Task: estimate the ωB97X-D3(BJ) result for the gas-phase ligand-exchange reaction Ga(CH3)3 + SiH3N(CH3)2 → Ga(N(CH3)2)(CH3)2 + SiH3CH3.
Answer: distance between the newly bonded Ga and N atoms in the first product 1.83 Å, MBO of the newly formed Ga–N bond in product 1 1.11, Hirshfeld partial charge on the Ga atom of the first product 0.51 e, Si–C internuclear separation for the new bond in the second-listed product 1.87 Å, MBO(Si–C) for the new bond in the second product 1.10 and partial atomic charge of silicon in the second product (Hirshfeld method) 0.31 e

Q: What does HSE06 on r²SCAN geometries give for a Zn atom (bonded to 4 O; 2.43 Å from the defect) at interstitial H (charge -1; as a hydroxyl; nearest metals Zn at 2.4 Å, In at 2.5 Å, In at 2.5 Å, In at 2.6 Å and Ga at 2.9 Å) in amorphous InGaZnO4 of low density (5.53 g/cm³) (remark: such values missed their lab check; a learned potential made the glass; it may ionize in a larger cell; metals trap two of the electrons, and in HSE06 such forms are almost never as stable as charge +1)?
A: The QCC C_Q for Zn-67 is -26.1 MHz.

Q: What does B2GP-PLYP-D3(BJ)//ωB97X-D3(BJ) give for the gas-phase ion-pair formation e⁻ + Si(vinyl)F2 → SiF2⁻ + C2H3⁺ + e⁻ (remark: not checked against measurements)?
A: The thermodynamic threshold (T = 0 K) is 10.45 eV.

Task: estimate the r²SCAN+rVV10 result for HCOOH adsorbed on dried amorphous SiO2, with strained, exposed Si and 1.4 free OH per nm² (coverage 0.69 per nm², reacted: split into CHO2 (on Si) and H (on O), 1 O-H bond opened) (remark: this method missed its lab check; one small patch, and a learned potential made the glass; the surface is metastable, as it has a lower form; other products may be lower).
Answer: reactive adsorption energy from the gas (negative if exothermic) -2.85 eV

Task: estimate the PBE0-D3(BJ)//ωB97X-D3(BJ) result for FCO → CF + O (gas phase) (remark: not checked against measurements).
Answer: ΔE_diss(0 K) 6.98 eV

Q: What does r²SCAN+rVV10 give for a pseudomorphic Ni film on V(100) (2 monolayers) (remark: the slab's magnetism may be an artefact)?
A: The Φ is 4.38 eV, the shortest adlayer–V(substrate) interatomic distance, first adlayer is 2.41 Å, the net atomic charge from Bader analysis, per first-layer atom is -0.59 e, the absolute Hirshfeld spin moment per atom of the top layer is 0.03 μ_B and the εd − EF (top layer) is -1.06 eV.

Q: What does r²SCAN+rVV10//rev-vdW-DF2 give for the reaction SiHCl3* → SiHCl2* + Cl* on Cu(111) (remark: not checked against measurements)?
A: The reaction energy at infinite separation of the adsorbed species is -0.94 eV.

Q: What does r²SCAN+rVV10 give for Mn adatom on a free-standing 1T-PtSe2 monolayer with a nearest-neighbour Se divacancy across the layer, one vacancy in the top and one in the bottom face (where it lands, in a periodic sheet of 46 atoms)?
A: The energy of the highest occupied state referenced to the atom-side vacuum level is -5.45 eV and the absolute LUMO level on the vacuum scale, atom side is -4.67 eV.

Q: What does RPBE//rev-vdW-DF2 give for the dissociation of adsorbed NH2CH2CH2NH2 into adsorbed NH2CH2CH2NH and H on the Al/Ni-terminated NiAl(110) surface?
A: The energy barrier for the surface reaction from the adsorbed initial state is 0.99 eV and the energy of the activated complex relative to the reactant in the gas phase is 0.42 eV.

Q: What does RPBE//r²SCAN+rVV10 give for the etch step (*O)(*Si)(*SiH)SiH + HCl(g) → (*Si)(*SiH)SiHCl + *OH (HCl breaking the Si-O back bond; O inserted in one of its back bonds) on H-terminated Si(100)-(2×1) (one H per dimer atom) (1.18 nm² cell) (remark: not checked against measurements)?
A: The energy of adsorption before reaction (negative = favourable) is 0.03 eV and the E_rxn (product minus isolated reactants) is 0.85 eV.

Task: estimate the r2SCAN result for an O vacancy with added 2 H near the interface of amorphous Al2O3 on amorphous In3GaZn2O8 (0.4 Å into the amorphous Al2O3 from interface 2) (remark: one site in one model; a nearby site is lower; a lower state of another sort isn't counted; includes a wider rearrangement of the stack; a lower structure may be missing; the passivant doesn't stay bonded at the defect; the defect moves or rebonds away from this site; its depth differs with its charge; not checked against measurements).
Answer: energy of reaction for passivation, atoms referenced to H2 molecules, Fermi energy at midgap of a-In3GaZn2O8 (negative = exothermic) -1.46 eV

Q: What does harmonic transition-state theory on rev-vdW-DF2 give for SiCl2F* → SiClF* + Cl* on the Si-terminated Mo3Si(110) surface (remark: this method missed its lab check on barriers)?
A: The lg(k_fwd/s⁻¹) at 200 °C is 9.3, the lg(k_fwd/s⁻¹) at 300 °C is 9.9, the lg(k_fwd/s⁻¹) at 400 °C is 10.4 and the lg(k_rev/s⁻¹) at 300 °C, site-normalised, unit coverages is 11.4.

Task: estimate the harmonic transition-state theory on RPBE//rev-vdW-DF2 result for the reaction AlCpI* → AlI* + (Cp)* on Al/Co-terminated CoAl(110) (remark: may include the slab's own magnetism; the program warned about an electronic state).
Answer: lg(k_fwd/s⁻¹) at 200 °C 9.2, lg(k_fwd/s⁻¹) at 300 °C 10.0, lg(k_fwd/s⁻¹) at 400 °C 10.5 and lg(k_rev/s⁻¹) at 300 °C, site-normalised, unit coverages 10.2

Task: estimate the ωB97X-D3(BJ) result for gaseous HfCl3(StBu)⁺ (doublet, cation of: (tert-butanethiolato)trichlorohafnium).
Answer: maximum Hirshfeld spin population on a single Cl atom 0.01 and Hirshfeld spin population on the tert-butanethiolato ligand 0.94

Q: What does RPBE on rescaled r²SCAN geometries give for a freestanding 2.35-nm-thick (10-10)-oriented thin film of hexagonal elemental ruthenium in P63/mmc, #194 (20 atomic layers, both faces Ru-terminated and cut 0.78 Å above the next layer) (remark: functionals differ widely on its moments)?
A: The largest atomic moment, m_max is 0.26 μ_B, the min. on-site moment μ_min (negative if antiparallel to μ_max) is -0.26 μ_B and the Σμ_i over all atoms in the 20-atom cell is 0.00 μ_B.

Q: What does PBE0-D3(BJ)/SMD//B3LYP-D4 give for the breaking of the Ge–Cl bond in Ge(OH)3-Cl by aqueous HF2⁻ (3 further explicit waters, etchant at 1 mol/L, associative path) (remark: this method missed its lab check)?
A: The maximum Gibbs energy rise from the reactants or any minimum to a later transition state at 25 °C is 22.3 kJ/mol and the decadic logarithm of the Eyring–Polanyi rate per bond in s⁻¹ at 25 °C with etchant at 1 mol dm⁻³ is 8.9.

Q: What does transition-state theory on optB88-vdW//r²SCAN+rVV10 give for the reaction PhSH → SPh* + H* (by S-H scission, with the H going to the surface's N; PhSH = benzenethiol) on pristine (100) surface of TiN (1.16 nm² cell, gas at 10 Pa) (remark: r2SCAN+rVV10 missed its lab check on sticking probabilities; the product can fall back, so it assumes a further step that takes 1 s)?
A: The log₁₀ of the net reaction rate per surface site (s⁻¹) at 150 °C, side reactions ignored is 1.0, the log₁₀ of the net reaction rate per surface site (s⁻¹) at 250 °C, side reactions ignored is -1.6, the log₁₀ of the net reaction rate per surface site (s⁻¹) at 350 °C, side reactions ignored is -3.6 and the log₁₀ of the net reaction rate per surface site (s⁻¹) at 450 °C, side reactions ignored is -5.0.

Q: What does PBEsol on rescaled RPBE geometries give for N trapped at a vacancy in Co in P63/mmc (ferromagnetic) (remark: not checked against measurements)?
A: The log₁₀ cv for 50% N trapping at 100 °C (cv in vacancies per host atom) is -8.2, the log₁₀ cv for 50% N trapping at 400 °C (cv in vacancies per host atom) is -4.9 and the log₁₀ cv for 50% N trapping at 800 °C (cv in vacancies per host atom) is -3.4.

Q: What does LAK on r²SCAN geometries give for an O atom (bonded to 1 In, 1 Ga and 2 Zn at 1.86 to 2.13 Å) in amorphous InGaZnO_x (In/Ga/Zn molar ratio 3/1/1) (defect-free, quenched sample 4) (remark: such values missed their lab check; a learned potential made the glass)?
A: The ¹⁷O C_Q is -1.57 MHz.

Task: estimate the B2GP-PLYP-D3(BJ)//ωB97X-D3(BJ) result for the F-loss channel forming NiH⁻ in DEA to gaseous NiHF (remark: not checked against measurements; a ground state's spin is unsure).
Answer: thermodynamic threshold (T = 0 K) 4.37 eV

Task: estimate the r²SCAN+rVV10 result for the reaction Hf(NMe2)4 → HfC8H24N4(H)* (in which the surface's O-H bond parts, with what it took from the surface in brackets; Hf(NMe2)4 = tetrakis(dimethylamido)hafnium) at a full inhibitor layer of trimethoxy(propyl)silane (bound by Si(nPr)(OMe)3 + H* → SiC5H13O2* + CH4O; 2.5 per nm²), less one molecule per cell, on a-HfO2 slab with 6.7 surface OH per nm² (1.19 nm² cell) (remark: one patch of a glass that a learned potential made).
Answer: N–H distance between the reacting atoms in the transition state 1.48 Å and O–H distance between the reacting atoms in the transition state 1.10 Å

Task: estimate the RPBE result for Ir in Fm-3m (in uniaxial strain normal to (110), lateral lattice held) (remark: not checked against measurements; in r2SCAN an instability sets in before the peak).
Answer: ideal strength with lateral strains fixed at zero (first peak in true stress) 40.4 GPa and ε_eng at peak tensile stress 15 %

Q: What does DD-RSH-CAM give for Sn on Si's site in FeSi-type RuSi in P213 (remark: an unsure finite-size correction; spin-orbit coupling matters here, and is left out; may be too deep; a less sure level; this method missed its lab check)?
A: The (0/1-) CTL above the VBM is 0.31 eV and the (0/1-) CTL below the CBM is 0.16 eV.

Q: What does r²SCAN+rVV10 give for the reaction Ge2H6(g) → GeH3* + GeH3* (dissociative adsorption) at two bonded surface atoms (bare Ge and bare Ge) on Ge(110) surface with all other surface sites capped by H (1.36 nm² cell) (remark: not checked against measurements)?
A: The ΔE_ads before reaction (negative if bound) is -0.45 eV and the reaction energy ΔE, separated reactants → product, at the most favorable site found is -2.01 eV.